Crystal & System & Theory & Remark & ΔE$_{ads}$, reactive, from the gas phase (exothermic < 0) [eV] \\
\hline
SF$_4$ on α-cristobalite SiO$_2$(101) with 2.4 trimethylsiloxy and 2.4 OH groups per nm² & coverage 0.61 per nm², reacted: split into CH3SF3 (with CH3 from the surface, unbound) and F (on Si), 1 S-F bond opened & HSE06-D3//r²SCAN+rVV10 & not checked against measurements; one of several forms of this termination; other products may be lower & -2.42 \\
C$_2$H$_2$/Si(100)-(2×1)-Cl (one Cl bonded to each dimer atom) & coverage 0.85 per nm², reacted: C2H2Cl (with Cl from the surface, on Si) & ωB97M-V//r²SCAN+rVV10 & not checked against measurements; other products may be lower & -0.76 \\